First-principles data

methylated amorphous SiO2 as a model for SiOCH, with 2.8 Si–CH3 nm⁻² and 1.4 OH nm⁻², reaction MoF6 → MoF5* + F* (opening one of the surface's Si-O bonds), 1.45 nm² supercell, gas pressure 10 Pa / transition-state theory on rev-vdW-DF2//r2SCAN+rVV10 (remark: this method missed its lab check on sticking probabilities; one patch of a glass that a learned potential made; the slab may have a lower form; with estimated vibrations) / log10 of the surface reaction rate constant relative to the adsorbed state, k in s⁻¹, T = 250 °C: 0.2